monoclinic SSc₄Se₅ (space group #6) was studied in HSE06 (remark: doubtful: it includes the strain energy of another functional's geometry), where its Sc₂Se₃–Sc₂S₃ mixing energy (P21/m endmembers as reference) equals -0.852 meV/atom. Sc2SeS2 (space group Pm) was studied in optB88-vdW (remark: doubtful: it includes the strain energy of another functional's geometry), where its Sc₂Se₃–Sc₂S₃ mixing energy (P21/m endmembers as reference) equals 6.532 meV/atom.